Computed values

We ran PBEsol on a Cl substitutional on O (Cl_O) in Ca₃BSbO₃ [P6₃/mmc] (1/18 substitution) (remark: doubtful) and found that its total spin moment per cell is 1 μ_B. We ran r²SCAN on a Ni substitutional on Tl (Ni_Tl) (site 1 of 2) in Tl₂ScRbCl₆ [R3] (1/6 substitution) and found that its total spin moment per cell is 1 μ_B and its largest on-site spin moment is 0.976 μ_B. We ran BEEF-vdW on an O substitutional on N (O_N) (4-fold site) in NaN₃ [R3̄m] (1/39 substitution) and found that its total spin moment per cell is 1 μ_B and its largest on-site spin moment is 0.354 μ_B. When a neutral vanadium-on-Nb antisite defect (site 2 of 2) in NbVO₄ [Cm] (calculated in a cell of 36 atoms) is calculated with HISS, the total spin moment per cell is 12 μ_B and the largest on-site spin moment is 1.555 μ_B. We ran AM05 on a neutral interstitial O atom (Oᵢ) in Pd₃YSe₄ [Pm3̄n] (calculated in a cell of 32 atoms) (remark: doubtful) and found that its total spin moment per cell is 0.461 μ_B and its largest on-site spin moment is 0.269 μ_B. We ran PBEsol on a neutral vacant Mg site (Va_Mg) (site 1 of 3) in Cd₃Mg₃Se₄Te₂ [P1] (calculated in a cell of 24 atoms) (remark: doubtful: the moment doesn't fit the electron count, so bands are partly filled on this k-mesh) and found that its total spin moment per cell is 1.165 μ_B and its largest on-site spin moment is 0.182 μ_B. We ran LDA on a neutral N-on-Al antisite defect (N_Al) (next to 4 P) in Al₂Ga₂NP₃ [P3m1] (calculated in a cell of 32 atoms) and found that its total spin moment per cell is 0.000 μ_B and its largest on-site spin moment is 0.000 μ_B. When Lu substituting for Ba in NiAs-type BaO [P63/mmc] (12.5% Lu) is calculated with r²SCAN (remark: doubtful), the total spin moment per cell is 0.357 μ_B and the largest on-site spin moment is 0.017 μ_B. When a Fe substitutional on Zr (Fe_Zr) in V₂ZrO₇ [Pa3̄] (1/4 substitution) is calculated with r²SCAN, the total spin moment per cell is 4 μ_B and the largest on-site spin moment is 3.242 μ_B. We ran PBEsol on a neutral I vacancy (site 1 of 2) in NbOBrI2 [C2] (30-atom cell) and found that its total spin moment per cell is 1 μ_B. When a neutral vacant Ca site (Va_Ca) (site 1 of 2) in CaF₂ [P6̄2m] (calculated in a cell of 27 atoms) is calculated with PBEsol, the total spin moment per cell is 2 μ_B and the largest on-site spin moment is 0.234 μ_B. When P substituting for S in Y2S2Se [Immm] (1 in 14) is calculated with N12, the total spin moment per cell is 0.999 μ_B and the largest on-site spin moment is 0.257 μ_B. We ran r2SCAN+D3(BJ) on an In substitutional on Sn (In_Sn) in SnHf₂S₃Se₃ [P3m1] (1/4 substitution) (remark: doubtful) and found that its total spin moment per cell is 0.378 μ_B and its largest on-site spin moment is 0.057 μ_B. We ran SCAN+rVV10 on a neutral vacant I site (Va_I) (site 3 of 3) in PbCa₂I₆ [R3̄m] (calculated in a cell of 36 atoms) and found that its total spin moment per cell is 1 μ_B and its largest on-site spin moment is 0.118 μ_B. When the neutral I self-interstitial (Iᵢ) in FeSrO₆I [P312] (calculated in a cell of 27 atoms) is calculated with AM05+U (remark: not the ground state), the total spin moment per cell is 14 μ_B and the largest on-site spin moment is 4.260 μ_B. When a Br substitutional on O (Br_O) (site 1 of 3) in BiAg₂O₃ [Pnn2] (1/12 substitution) is calculated with PBEsol, the total spin moment per cell is 0.921 μ_B and the largest on-site spin moment is 0.129 μ_B. We ran PBEsol on a Ta substitutional on Mo (Ta_Mo) in MoSrO₄ [P2₁/c] (1/4 substitution) and found that its total spin moment per cell is 1 μ_B and its largest on-site spin moment is 0.338 μ_B. When a Co substitutional on Nb (Co_Nb) in layered NbLiO₂ (1/8 substitution) is calculated with r²SCAN, the total spin moment per cell is 4 μ_B and the largest on-site spin moment is 2.457 μ_B. We ran LDA on a neutral vacant Pb site (Va_Pb) (site 2 of 2) in Pb₂NaCsBr₆ [R3] (calculated in a cell of 40 atoms) (remark: doubtful) and found that its total spin moment per cell is 0.312 μ_B and its largest on-site spin moment is 0.027 μ_B. When a P substitutional on C (P_C) (site 2 of 8) in Ti₃Si₅C₈ [P3m1] (dopant: P, 3.12%) is calculated with r²SCAN, the total spin moment per cell is 1 μ_B and the largest on-site spin moment is 0.172 μ_B. When a C substitutional on N (C_N) (next to 4 Al) in Al₃Ga₄N₃P₄ [Cm] (1/9 substitution) is calculated with r²SCAN (remark: doubtful), the total spin moment per cell is 0.240 μ_B and the largest on-site spin moment is 0.022 μ_B. We ran r²SCAN on a neutral vacant Gd site (Va_Gd) in SnCuGd₃S₇ [P6₃] (calculated in a cell of 24 atoms) and found that its total spin moment per cell is 34.08 μ_B and its largest on-site spin moment is 6.769 μ_B. We ran LDA on Co substituting for S (site 2 of 2) in S [P32] (1 in 27) and found that its total spin moment per cell is 3 μ_B and its largest on-site spin moment is 1.843 μ_B. When an In substitutional on Li (In_Li) in FeLa₂LiO₆ [R3̄] (1/4 substitution) is calculated with vdW-DF (remark: not the ground state), the total spin moment per cell is 10 μ_B and the largest on-site spin moment is 2.016 μ_B. When a neutral vacant In site (Va_In) (site 2 of 3) in Ga₅In₃N₈ [Pm] (calculated in a cell of 32 atoms) is calculated with PBEsol (remark: doubtful: the moment doesn't fit the electron count, so bands are partly filled on this k-mesh), the total spin moment per cell is 2.899 μ_B and the largest on-site spin moment is 0.531 μ_B. We ran PBEsol on Pt substituting for V in tetragonal LaVO4 [I41/amd] (12.5% Pt) and found that its total spin moment per cell is 1 μ_B and its largest on-site spin moment is 0.321 μ_B. We ran v2-sregTM on H substituting for O (next to 1 Sn and 2 Ti) in Sn2TiO4 [P42/mbc] (1 in 16) and found that its total spin moment per cell is 1.002 μ_B and its largest on-site spin moment is 0.422 μ_B. We ran r²SCAN on a neutral vacant At site (Va_At) in GeBrAt [P3m1] (calculated in a cell of 27 atoms) (remark: doubtful: the moment doesn't fit the electron count, so bands are partly filled on this k-mesh) and found that its total spin moment per cell is 0.750 μ_B and its largest on-site spin moment is 0.090 μ_B. We ran WC on an In substitutional on Pd (In_Pd) (site 1 of 5) in AgPd₁₄Cr [P4/mmm] (1/28 substitution) (remark: doubtful) and found that its total spin moment per cell is 5.329 μ_B. When Pb substituting for Ga in Ga2Si2O7 [C2/m] (1 in 8) is calculated with PBEsol, the total spin moment per cell is 0.998 μ_B and the largest on-site spin moment is 0.194 μ_B. We ran PBEsol on a Sb substitutional on Ge (Sb_Ge) in TiZr₂GeO₈ [P2] (1/4 substitution) and found that its total spin moment per cell is 1 μ_B and its largest on-site spin moment is 0.142 μ_B. When a Si substitutional on In (Si_In) (site 4 of 4) in In₄Se₃S [Pmm2] (1/16 substitution) is calculated with rVV10 (remark: doubtful), the total spin moment per cell is 0.333 μ_B and the largest on-site spin moment is 0.023 μ_B.